Calculated properties

At the harmonic transition-state theory on r2SCAN+rVV10//rev-vdW-DF2 level, the reaction CH3N(C)CH2CCH* → CH3N(C)CH2C* + CH* on Ni(111) (remark: the same calculation in rev-vdW-DF2 missed its lab check on barriers) shows a log10 of the forward rate constant in s⁻¹ (200 °C) of -0.1, a log10 of the forward rate constant in s⁻¹ (300 °C) of 2.2, a log10 of the forward rate constant in s⁻¹ (400 °C) of 3.8 and a log10 of the backward rate constant in s⁻¹ (300 °C, per site at unit coverages) of 7.2. According to harmonic transition-state theory on RPBE//rev-vdW-DF2, CH3C(CH3)NC(a) → CH3C(CH2)NC(a) + H(a) on NiSi(111)-Ni/Si has a log10 of the forward rate constant in s⁻¹ (200 °C) of -3.2, a log10 of the forward rate constant in s⁻¹ (300 °C) of -0.5 and a log10 of the forward rate constant in s⁻¹ (400 °C) of 1.4.